m-hafnium dioxide, La atom occupying a Hf lattice site, charge +2, spin 3/2, about C1 symmetry, nucleus: Hf with 7 O at 2.05 to 2.18 Å, 7.05 Å from the atom with the most spin by r²SCAN on HSE06 geometries (remark: a lower, rearranged state exists; the isotropic part lacks core polarization) -> ¹⁷⁷Hf Fermi contact hyperfine interaction -7.95 MHz, ¹⁷⁷Hf dipolar HFC A_dip (A∥ = A_iso + 2A_dip) 0.20 MHz